C14H12ClNO3S [P-1] by r²SCAN+rVV10 → energy of formation -0.20 eV/atom